First-principles data

Compound, Space group, Case, Method, Remark, Result, observed
K2N2Cl, C2/m, "(010) surface, 12.6 Å film", r²SCAN, -, average nearest-neighbor distance ⟨dNN⟩ 2.178 Å; film thickness t from the outermost nuclear positions 10.79 Å; separation of the closest pair of atoms 1.146 Å, -
GeSeTe, "I2_12_12_1, No. 24", -, optB86b-vdW, -, strong-absorption onset (α = 10 μm⁻¹) 1.431 eV; reflectance (589 nm) 37.20 %; real refractive index (589 nm) 3.110; extinction coefficient κ (λ = 589 nm) 1.707; real refractive index (193 nm) 1.392; extinction coefficient κ (λ = 193 nm) 1.950, -
Ag2CdSnSSe3, Cm, -, HSE06, -, calculated maximum gap around the Fermi energy 0.833 eV; calculated energy gap between occupied and unoccupied states 0.833 eV, -
SnGe3Si2N8, "C2/m, No. 12", "neutral Si on the Ge site (Si_Ge) (6-fold site), 28-atom cell, from the pure elements", PBEsol, -, defect formation energy -2.37 eV, -
CaH4O2Br2, "C2/m, No. 12", -, WC, -, calculated band-gap energy 4.90 eV, -
L12 Fe3Pt (311) surface, -, 6.6 Å film, PET-OMat-S (machine-learned potential), -, specific surface energy 2.21 J m-2, -
D019 Mg3Y, -, "neutral Mg self-interstitial (Mg_i), 24-atom cell, Y-rich", HSE06, doubtful: it includes the strain energy of another functional's geometry, defect formation energy 1.62 eV, -
Sc4P3Te, P63/mmc, "Ta substituting for Sc (3-fold site), 12.5% Ta", r²SCAN, -, a-axis lattice constant 3.809 Å; lattice parameter c 25.25 Å; average distance from the dopant site to its 3 nearest neighbors 2.499 Å; relative change in volume per atom -2.178 %, -
Sc2Ni2Si, C2/c, "(010) surface, 5.0 Å film", PBEsol, -, calculated band-gap energy 0.00 eV, -
Ag2InAlTe4, "I-4, No. 82", "substitutional Au impurity at the Ag site (Au_Ag) (site 1 of 2), 1 in 10", HSE06, -, calculated maximum gap around the Fermi energy 1.446 eV; calculated energy gap between occupied and unoccupied states 1.446 eV, -
MgHg2STe2, "Cm, No. 8", "neutral vacant Hg site (Va_Hg) (next to 2 S and 2 Te), 36-atom cell", HSE06, -, mean outward displacement of first-shell atoms from the defect site -0.335 Å; displacement d_max of the most displaced host atom 1.017 Å, -
Hf2AlSi2 (100) surface, "Immm, No. 71", 9.6 Å film, LDA, -, work function Φ 4.54 eV, -
Pb4SnSe4Te (010) surface, "Cm, No. 8", 8.7 Å film, PBEsol, -, E_vac − E_CBM 3.81 eV, -
Mg6ZnIn2 (10-10) surface, "P-62m, No. 189", 14.0 Å film, mBEEF, doubtful: it includes the strain energy of another functional's geometry, specific surface energy 0.68 J m-2, -
Zr6ZnSb2, "P-62m, No. 189", -, PBEsol, -, atomic volume 21.3 Å³/atom, -
Lu2BiO2, "I4/mmm, No. 139", -, PBEsol, -, atomic volume 18.6 Å³/atom, -
Y6ScInN8, P2/m, -, PET-OMat-S+D3(BJ) (machine-learned potential), -, bulk elastic modulus 167 GPa, -
GeSi2, "Pmna, No. 53", "neutral Ge self-interstitial (Ge_i), 24-atom cell, Si-rich", r²SCAN, -, defect formation energy 4.20 eV, -
In5PAsSb3 (010) surface, "Imm2, No. 44", 8.9 Å film, r²SCAN, -, E_vac − E_CBM 3.99 eV, -
rock-salt SrS, Fm-3m, "(110) surface, 10.6 Å film", HSE06, -, calculated direct band gap 2.869 eV, "bulk SrS (NaCl structure, Fm-3m): smallest direct gap 4.83 eV (2 K, at X)"
Ag7Cu2, P-1, "(001) surface, 12.0 Å film", HSE06, -, work function Φ 4.22 eV, -
Zr2Ta2WC5, "C2/m, No. 12", "neutral vacant C site (Va_C) (next to 2 Ta and 4 Zr), 30-atom cell", HSE12s, -, N(E) within ~0.4 eV of EF 0.262 states/eV per atom, -
SrSc2TiO6, "Pmn2_1, No. 31", "neutral vacant O site (Va_O) (site 1 of 4), 40-atom cell, from the pure elements", SevenNet-l3i5 (machine-learned potential), -, defect formation energy 5.12 eV, -
BaPdTe, I41md, "(100) surface, 9.2 Å film", r²SCAN, -, specific surface energy 0.77 J m-2, -
WMo4Si3, "I4/mcm, No. 140", -, PBEsol, -, enthalpy of formation -0.42 eV/atom, -
Sr2In3Bi2 (100) surface, "C2/m, No. 12", 11.2 Å film, TM, -, N(E) within ~0.2 eV of EF 0.525 states/eV per atom, -
alpha-BaCu2Se2 (001) surface, -, 21.3 Å film, HSE06, -, E_vac − E_CBM 1.80 eV, -
Mg5Ni (110) surface, "P4/mmm, No. 123", 8.8 Å film, HISS, -, N(E) within ~0.2 eV of EF 0.413 states/eV per atom, -
Li4Ba2SrCaP4, C2/m, -, LDA, -, harmonic mean of the directional hole effective masses 0.214 mₑ, -
Nb2VGa3F18, "P-1, No. 2", -, r²SCAN, doubtful, harmonic mean of the directional hole effective masses 1.051 mₑ, -
KH2NiPO5, Pmn21, "(100) surface, 5.5 Å film", HSE06, -, E_vac − E_VBM 6.55 eV, -
MnFe2Ni3 (100) surface, "C2/m, No. 12", 7.4 Å film, r²SCAN, -, calculated band-gap energy 0.00 eV, -